formula & symmetry & case & functional & remark & result \\
\hline
Si & Fd-3m & C on Si's site at the perfect screw dislocation, Burgers vector 1/2⟨110⟩, line along ⟨110⟩, core structure: glide set, reconstructed with a double period, one defect per 15.4 Å of line & dielectric-dependent r2SCAN hybrid on r2SCAN geometries & the same calculation in r2SCAN missed its lab check & binding energy to the dislocation in charge state 0 (positive = attractive) 0.29 eV \\
gaseous Fe(CO)2 & - & name: dicarbonyliron & PBE0-D3(BJ)//ωB97X-D3(BJ) & not checked against measurements; the double hybrid and the other functionals disagree & vertical EA 0.89 eV \\
gas-phase reaction WCl5 + Si(OH)(OSiH3)3 → W(OSi(OSiH3)3)Cl4 + HCl & - & second reactant: a molecular model of a lone silanol; surface modeled: silica & ωB97M-V//ωB97X-D3(BJ) & - & Eckart transmission coefficient for the highest-energy transition state at 100 °C 1; Eckart transmission coefficient for the highest-energy transition state at 200 °C 1; Eckart transmission coefficient for the highest-energy transition state at 300 °C 1; Eckart transmission coefficient for the highest-energy transition state at 400 °C 1 \\
O-atom loss on electron ionization of gaseous Si(O)HBr (products: SiHBr⁺ + O + 2 e⁻) & - & - & ωB97M-V//ωB97X-D3(BJ) & not checked against measurements & reaction threshold energy from thermochemistry at 0 K 14.92 eV \\
gas-phase dissociation Se(NEtMe)(OH)⁻ → Se(NEtMe) + OH⁻ & - & - & ωB97M-V//ωB97X-D3(BJ) & not checked against measurements & dissociation energy (T = 0 K) 1.10 eV \\
the reaction CH2NH* → CH2* + NH* on Ni/Si-terminated NiSi(010) (axes b < a < c) & - & - & rev-vdW-DF2 & - & d$_{TS}$(C-N), breaking bond 2.29 Å; transition-state imaginary-mode wavenumber with immobile slab atoms, sign dropped 457 cm⁻¹; Q$_{ads}$^TS (Bader, net) -1.68 e; zero-point energy correction to the forward activation energy -0.14 eV \\
aqueous cleavage of the Al-O bond of Al(OH)2(H2O)-OSi(OH)3 (a cluster model of a silicate of Al) by water (helped by NH3) & - & 3 additional explicit water molecules, 1 M etchant, hydrolysis & PBE0-D3(BJ)/SMD//B3LYP-D4 & this method missed its lab check; the metal has fewer neighbors than in many solids, so may react far more easily than its film; the metal may hold too few waters; ωB97M-V's barriers on metals are below measured ones; forms with a further bridge, which can be much lower, were left out & Gibbs energy of activation at 25 °C taken as the largest increase from the reactants or any preceding minimum 83.4 kJ mol⁻¹; log10 of the Eyring rate constant per bond (s⁻¹) at 25 °C and 1 M etchant -1.8 \\
beta-Si$_3$N$_4$ & - & C–B complex ($\mathrm{C_{N}}$–$\mathrm{B_{Si}}$), charge -1, spin 1/2, on the N site with 3 Si at a mean 1.73 Å, about Cs symmetry, nucleus: Si with 3 N at 1.74 to 1.76 Å and 1 C at 1.82 Å, 1.82 Å from the atom with the most spin, mean of 2 alike & HSE06 & the isotropic part lacks core polarization & smallest-magnitude principal value of the ²⁹Si hyperfine tensor 38.8 MHz; ²⁹Si A-tensor principal component of second-largest magnitude 44.3 MHz; ²⁹Si A-tensor eigenvalue of greatest magnitude 45.8 MHz \\